DFT results

DFT (r2SCAN) predicts that Tl at the Σ9 (221)[1-10] symmetric tilt grain boundary in fcc Au (one solute atom per 0.77 nm²) (remark: not checked against measurements) has a free-surface segregation energy from a substitutional site in bulk Au (negative if bound) (solute at its most stable site on either fracture surface) of -1.31 eV.